Simulation summary

Mg3Zn16AlO(OH)20F19 in P1
functional: r²SCAN
incompressibility: 108 GPa

Cs$_4$KAu$_4$Br in P4/mmm, No. 123
functional: r²SCAN+rVV10
incompressibility: 18 GPa

BaMn$_4$FeGe$_2$Sb in P4/mmm, No. 123
functional: r²SCAN
incompressibility: 61 GPa

Tm$_3$Bi$_{13}$O$_{24}$ in R3, No. 146
functional: r²SCAN
incompressibility: 56 GPa

Sr$_3$Ag$_5$ in R$\bar{3}$m, No. 166
functional: r²SCAN+rVV10
incompressibility: 36 GPa

barium nickel pyrophosphate in P$\bar{1}$, No. 2
functional: r²SCAN+U
incompressibility: 63 GPa

Ca$_6$Mg$_{23}$ in Fm$\bar{3}$m, No. 225
functional: r²SCAN
incompressibility: 33 GPa

Er$_3$Rh$_2$Ge$_2$Si in Cmcm, No. 63
functional: r²SCAN
incompressibility: 118 GPa

HgMnTe3O12 in P2
functional: r²SCAN+U
incompressibility: 76 GPa

HgSc2HfS6 in C2/m
functional: r²SCAN
incompressibility: 26 GPa

Sc$_3$V$_7$C$_8$ in I4/m, No. 87
functional: r²SCAN
incompressibility: 211 GPa

Ra5Nb10O19 in I4/mmm
functional: r²SCAN
incompressibility: 160 GPa

MnHf3Se7 in Pnma
functional: r²SCAN+rVV10
incompressibility: 40 GPa

Th$_2$TiC$_2$Se$_2$ in I4/mmm, No. 139
functional: r²SCAN
incompressibility: 112 GPa

Ni$_8$In$_4$TaTe$_8$ in P6$_3$/mmc, No. 194
functional: r²SCAN+rVV10
incompressibility: 80 GPa

La4Sn3 in I-43d
functional: r²SCAN
incompressibility: 48 GPa

CsSc$_{12}$Te$_{15}$ in P$\bar{6}$2m, No. 189
functional: r²SCAN+rVV10
incompressibility: 28 GPa

Cs$_2$CaF$_4$ in I4/mmm, No. 139
functional: r²SCAN
incompressibility: 38 GPa

Hf5As4 in P63/mcm
functional: r²SCAN
incompressibility: 141 GPa

Ir6BeGa4Al in P4mm
functional: LDA
incompressibility: 267 GPa

Zn2SiO5 in Imm2
functional: r²SCAN
incompressibility: 102 GPa

Sr$_3$Sn$_2$Se$_5$ in C2, No. 5
functional: r²SCAN+rVV10
incompressibility: 41 GPa

Fe$_{20}$Ga$_3$B$_6$ in Fm$\bar{3}$m, No. 225
functional: r²SCAN
incompressibility: 178 GPa

CaNdNiTaO$_6$ in P2$_1$, No. 4
functional: r²SCAN+U
incompressibility: 168 GPa

Hf2MoAl3 in P63/mmc
functional: r²SCAN
incompressibility: 142 GPa

NaSrSbSe$_3$ in P1, No. 1
functional: r²SCAN+rVV10
incompressibility: 28 GPa

Sr$_4$PbO$_6$ in R$\bar{3}$c, No. 167
functional: r²SCAN
incompressibility: 89 GPa

gallium antimonate in P2$_1$/c, No. 14
functional: r²SCAN
incompressibility: 205 GPa

ErRh3Ge2 in #74
functional: r²SCAN
incompressibility: 167 GPa

LaIrGa in Pnma, No. 62
functional: r²SCAN
incompressibility: 111 GPa

CsTa2O5F in I-4m2
functional: r²SCAN
incompressibility: 113 GPa

La3CoGa2 in P4/mmm
functional: r²SCAN
incompressibility: 55 GPa